Simulation summary

We ran r²SCAN on monoclinic Sr4Mg3Pd2 in C2/m, no. 12 and found that its shear modulus is 12.1 GPa, its Young's modulus E is 31.3 GPa, its negative ratio of transverse to axial strain is 0.29, its volumetric mass density is 3.72 g/cm3, its bulk modulus (K) is 24.3 GPa and its A^U is 1.1.
When tetragonal Ba3NiO5 in I4/mcm, no. 140 is calculated with HSE, the magnitude of the largest Ni magnetic moment within atomic spheres is 2.06 μ_B and the magnitude of the largest O magnetic moment within atomic spheres is 0.42 μ_B.
We ran r²SCAN+rVV10 on C14H15NO in P-1 and found that its number of electrons in occupied 2p states per N atom is 3.3 and its N 2p-band center vs. VBM (occupied states) is -3.64 eV.
We ran r²SCAN on triclinic Bi4MgO8 in P1, no. 1 and found that its NN Mg–O separation is 1.98 Å and its NN Bi–O separation is 2.06 Å.